DFT results

| formula | case | functional | remark | result |
|---|---|---|---|---|
| unsupported (100) nanosheet comprising 8 cationic layers of t-Hf0.5Zr0.5O2 (P42/nmc) | indexed using lattice parameters 3.6, 3.6 and 5.2 Å, alternating planes of hafnium and zirconium, uptake of 1 H2O per 37 Å² cell on each face | LDA on r2SCAN+rVV10 geometries | the same calculation in r2SCAN+rVV10 missed its lab check; the bare film is only metastable; it may have no barrier to the lower form; only metastable | energy change from the bare film (per H2O taken up, negative if favorable) -2.574 eV |
| isolated slab with 2 metal-atom layers built from bulk ferroelectric Pca21 HfO2 in the (001) orientation | polar axis along c, 1×2 cell, 1 O²⁻ moved from the negative to the positive face per 52 Å² cell, face polarity as cut | LDA on r2SCAN+rVV10 geometries | not checked against measurements; the film left that phase as it relaxed, and what it became depends on the search; rough, as the bare film leaves this phase | energy change from the bare film (per pair of charges put on the faces, negative if favorable) -1.271 eV |